A C<sub>O</sub>-Ga<sub>Hf</sub> pair in HfZrO<sub>4</sub> (space group Pc, No. 7) (polar orthorhombic phase, Hf and Zr in alternate (001) planes, charge 0, spin 1/2, on the O site with 2 Hf and 1 Zr at a mean 2.11 Å, about C1 symmetry, nucleus: Zr with 7 O at 2.03 to 2.83 Å and 1 C at 2.31 Å, 2.31 Å from the atom with the most spin) was studied in DD-PBE0 on HSE06 geometries (remark: this charge is never the stable one; the isotropic part is numerically unsure by about 3 MHz; the isotropic part lacks core polarization), where its a<sub>iso</sub>(⁹¹Zr) equals 12.0 MHz.
A F<sub>O</sub>-F<sub>O</sub> pair in baddeleyite (ZrO<sub>2</sub>) (charge +1, spin 1/2, on the O site with 3 Zr at a mean 2.09 Å and the O site with 3 Zr at a mean 2.09 Å, about C1 symmetry, nucleus: Zr with 7 O at 2.05 to 2.25 Å, 3.34 Å from the atom with the most spin) was studied in PBEsol on HSE06 geometries (remark: hardly checked against measurements for such a metal; much of the isotropic part may be the PAW potential's error; the isotropic part is numerically unsure by about 3 MHz; the orbital term is left out, and may be large; the isotropic part lacks core polarization), where its a<sub>iso</sub>(⁹¹Zr) equals -4.94 MHz.